Calculated properties

An O atom (neighbours Ga at 1.92 Å (which has 4 O), Zn at 2.03 Å (4 O), Zn at 2.07 Å (3 O), In at 2.12 Å (5 O); 2.48 Å from the defect) at an O vacancy (charge 0; the missing O was bonded to 2 In and 1 Zn; nearest metals Zn at 1.7 Å, In at 1.9 Å, In at 2.4 Å, Zn at 2.9 Å and Zn at 3.1 Å) in amorphous InGaZnO4 (cooled at 270 K/ps) was studied in r2SCAN ΔSCF (remark: not checked against measurements; a learned potential made the glass), where its core-level O 1s binding-energy shift (relative to its element's mean in the defect-free film) equals 0.55 eV.
Within ωB97M-V//r2SCAN+rVV10, HF adsorbed on fluorinated wurtzite ZnO(0001), with 5.6 bridging F per nm² (coverage 0.92 per nm², intact) (remark: not checked against measurements; the slab has an unscreened polarization field; a bond of the surface opens) is found to have an adsorption energy (negative if bound) of -0.90 eV.